Simulation summary

Formula  Case  Method  Remark  Result
Si(100)-(2×1) passivated with one Cl per dimer atom, in which 6.8 Cl/nm² have been swapped for F  reaction Cl(surface) + 1/2 F2(g) → F(surface) + 1/2 Cl2(g), 1.18 nm² supercell  HSE06//r2SCAN+rVV10  r2SCAN+rVV10 missed its lab check on metals  average reaction energy from zero to this coverage -2.12 eV
Mn_Ni substitution at the Σ3 (112)[1-10] STGB in CsCl-type NiAl  solute concentration per unit boundary area: 4.98 nm⁻²  PBEsol + Landauer transport  the same calculation in r2SCAN missed its lab check on pure metals' clean boundaries; what a magnetic solute adds depends strongly on the functional; may not be converged  spin-up resistance-area product 0.798 fΩ m²; specific resistance, ↓ spin channel only 2.23 fΩ m²
La2Si2O7 (amorphous)  reaction Si-O + H2O → Si-OH + H-O of one molecule with one Si-O bond, reaction at Si in 4-fold O coordination, cleaving a representative 1.6 Å bond to O that is linked to 1 Si and 2 La at 124° and 134° to the cleaved bond  PBE0-D3(BJ) on r2SCAN+rVV10 geometries  not checked against measurements; a learned potential made the glass; other bonds change too; the search is unsure in glasses with a metal  initial-state energy (molecule next to the bond) referenced to the free gas and the bare glass -0.54 eV
methylated amorphous SiO2 with 2.8 Si-CH3/nm² and 1.4 OH/nm² (model of SiOCH)  reaction O-H* + SiH3(NSi2H6) → O-SiH2(NSi2H6)* + H2, 1.45 nm² slab cell, gas phase at 10 Pa  transition-state theory on optB88-vdW//r2SCAN+rVV10  r2SCAN+rVV10 missed its lab check on sticking probabilities; one patch of a glass that a learned potential made; the slab may have a lower form; with estimated vibrations  log10 of the forward rate constant from the adsorbed state (s⁻¹) at 250 °C -1.9